Calculated properties

Task: estimate the rVV10 result for BrFISc (space group R3m).
Answer: formation energy -2.44 eV/atom

Q: What does MS0 give for H₂LiO₃PS (space group Cm)?
A: The formation energy is -1.53 eV/atom.